According to r2SCAN, Hf$_{9}$C$_{4}$N$_{6}$ (#63) has a net magnetic moment μ of 0.00 μ_B/atom.
At the r2SCAN level, the (110) facet of ScCu$_{4}$Au (#216) shows a specific surface energy of 1.70 J/m^2.
At the r2SCAN level, Ta33Zn7 (P21/m) shows a ρ$_{calc}$ of 15.34 g/cm3, a cohesive energy of 6.79 eV per atom and a DOS at E$_{F}$ of 0.99 per eV per atom.
According to r2SCAN, at 300 K with vibrations, Ba$_{31}$O$_{30}$(OH)Br (#1) has an equilibrium volume at 300 K (r2SCAN + phonons) of 21.85 Å3/atom.
At the r2SCAN level, Ru$_{5}$ZnAl$_{7}$ (#129) shows a ρ$_{calc}$ of 7.16 g/cm3, a decomposition energy ΔE$_{d}$ (compound minus competing phases) of 29 meV/atom, a cohesive energy of 5.15 eV per atom and a DOS at E$_{F}$ of 0.25 per eV per atom.
According to r2SCAN, the (213) facet of MgHgSi$_{2}$N$_{4}$ (#82) (remark: may be polar) has a specific surface energy of 2.20 J/m^2.
At the r2SCAN+rVV10 level, Mg$_{9}$Zn$_{2}$O$_{10}$(OH)F (#166) shows a ρ$_{calc}$ of 4.09 g/cm3, a decomposition energy ΔE$_{d}$ (compound minus competing phases) of 28 meV/atom and a cohesive energy of 4.97 eV per atom.
According to HSE06, GeVO4 (Cmcm) has a formation enthalpy of -2.06 eV per atom.
At the r2SCAN level, the (01-14) facet of Ga$_{11}$Al$_{12}$Ge$_{2}$As$_{23}$ (#156) shows a specific surface energy of 0.80 J/m^2.
According to r2SCAN, against HSE06's band edges, sodium on the calcium site (Na$_\text{Ca}$) in CaLaAgHgO$_{4}$ (#10) has a dopant acceptor ionization energy E$_{A}$ − E$_{V}$ of 0.09 eV and a trap depth of the deepest defect level, relative to the nearest band edge of 0.09 eV.
At the r2SCAN level, Ti$_{9}$SbS$_{16}$ (#164) shows an atomic volume of 19.6 Å3/atom.
At the r2SCAN level, Hf$_{8}$Cu$_{5}$Pb$_{2}$ (#136) shows an elastic shear modulus of 25 GPa and a modulus of elasticity in tension of 69 GPa.
According to PBEsol, Ni$_{3}$Ga$_{2}$Al (#65) has a B$_{0}$ of 176 GPa.
According to the study of doping limits (r2SCAN+rVV10, against HSE06's band edges), BaCu$_{2}$O$_{2}$ (#141) has an n-type doping limit below the conduction band minimum of 0.94 eV.
At the r2SCAN level, interstitial sodium (Na$_\text{i}$) in Ti$_{2}$Nb$_{3}$O$_{7}$(PO$_{4}$)$_{3}$ (#13) shows a relaxation volume of one Na interstitial of 14.6 Å^3 and a net cell magnetic moment change ΔM for one added Na atom of 0.35 μB.
At the HSE06 level, magnesium selenide (#129) shows a calculated bandgap energy of 2.95 eV. In experiments on MgSe (zinc blende, F-43m), the band gap is 4.05 eV (300 K).
At the r2SCAN level, Cs$_{2}$Zr$_{9}$Ru$_{12}$Al$_{5}$Sb$_{2}$ (#115) shows a specific surface energy of the easiest face in its most favourable termination of 0.06 J/m^2 and an electron work function for the energetically most favorable surface orientation and termination of 1.86 eV.
According to r2SCAN, TcPt$_{3}$ (#221) has a calculated bandgap energy of 0.00 eV.
At the r2SCAN+rVV10 level, LaGaTe$_{2}$ (#11) shows a B$_{0}$ of 51 GPa.
At the r2SCAN level, the (010) facet of Si$_{15}$O$_{8}$N$_{14}$ (#7) shows an ionization potential (IP) of 6.71 eV.
According to r2SCAN, the (001) facet of Zr$_{2}$GaBi$_{2}$Sb (#115) has a work function of 4.55 eV.
According to r2SCAN+rVV10, CdGaAlSe$_{4}$ (#82) has a calculated direct band gap of 2.19 eV.
At the r2SCAN level, MnScVO$_{4}$ (#91) shows an elastic shear modulus of 64 GPa and a modulus of elasticity in tension of 169 GPa.
According to HSE06, Ga$_{3}$Al$_{4}$SbAs$_{6}$ (#5) has a calculated direct band gap of 1.71 eV, a calculated E$_{g}$^SOC of 1.60 eV, a ρ$_{calc}$ of 4.44 g/cm3 and a decomposition energy ΔE$_{d}$ (compound minus competing phases) of 14 meV/atom.